Simulation summary

| Crystal | Case | Theory | Remark | Result |
|---|---|---|---|---|
| diamond-cubic Ge (Fd-3m) with 3.12% of its atoms replaced by Al (1.4×10²¹ cm⁻³) | periodic dopants in charge state q = 0, undoped lattice parameters from r2SCAN, w/o SOC, CB edge taken as Ec(L) | TASK on r2SCAN geometries | not checked against measurements | Fermi velocity relative to that of the undoped band, corrected for supercell zone folding 0.98; band-unfolding weight on the Fermi surface 92 %; site-projected band weight on Al (Fermi surface) 3.0 %; replaced-atom character of the undoped band at the Fermi surface 3.1 % |
| In2O3 (Ia-3) with Ti on 6.25% of the In sites (1.9×10²¹ cm⁻³) | periodic array of neutral dopants, site beside 6 O, at the undoped r2SCAN lattice, site symmetry 2, no spin-orbit coupling | DFT (r2SCAN) | not checked against measurements; another form is close in energy, and other methods may prefer it; the mass is rough, as the band is strongly mixed | Fermi velocity relative to that of the undoped band, corrected for supercell zone folding 0.75 |